Calculated properties

Crystal; Symmetry; System; Theory; Remark; Result; lab value
tetragonal Ru2Si3; -; -; PBEsol; -; average electron effective mass 1.36 m_e; Ru2Si3 (orthorhombic, Pbcn): electron mass = 3.9 m_e (Hall mobility and Seebeck)
ZrTiC2; R-3m; -; LDA; -; "D(E) averaged from about 0.2 eV below to about 0.2 eV above EF 0.156 states/eV per atom; average electron speed at the Fermi level 5.480 10⁵ m/s"; -
scheelite-type F4LiSc; -; (001) slab, 5.0 Å thick; HSE06; -; electron affinity (EA) 1.53 eV; -
H4K2Mg; No. 139; (001) slab, 13.4 Å thick; PBEsol+D3; -; ionization potential 3.59 eV; -
Ti2Pd2InSb; Fdd2; neutral Ti interstitial, 24-atom cell; r²SCAN+D3(BJ)-ATM; doubtful: the moment doesn't fit the electron count, so bands are partly filled on this k-mesh; "cell spin magnetic moment 3.889 Bohr magnetons; largest on-site spin moment 1.391 Bohr magnetons"; -
CuFeHf2; No. 225; -; PET-OMat-S (machine-learned potential); without LO-TO splitting; highest optical phonon frequency at Γ 164 cm^-1; -
Zr2AuC; Cmcm; (100) surface, 4.9 Å film; HSE06; -; D(E) averaged from about 0.2 eV below to about 0.2 eV above EF 0.386 states/eV per atom; -
RuO3; P6322; (11-20) surface, 4.7 Å film; HSE06; doubtful; calculated bandgap energy 0.29 eV; -
La3Cu3Bi4; I-43d; -; HSE06; -; "calculated largest spacing between adjacent energy levels near the Fermi level 0.537 eV; calculated HOMO-LUMO energy gap ΔEHL 0.537 eV"; -
Y6RuIn2; P31m; Zr substituting for Y (14-fold site), 1 in 18; PBEsol; -; "lattice parameter a 8.494 Å; c 3.801 Å; doped-site bond distance d_avg, averaged over the 2 nearest neighbours 2.562 Å; per-atom volume change ΔV/V0 -0.739 %"; -
TaW6; No. 139; -; r²SCAN-L; doubtful: it includes the strain energy of another functional's geometry; formation energy -0.06 eV per atom; -
NaYCoWO6; P21; -; HSE06; -; "calculated largest spacing between adjacent energy levels near the Fermi level 3.323 eV; calculated HOMO-LUMO energy gap ΔEHL 3.323 eV; largest on-site spin moment 2.688 Bohr magnetons"; -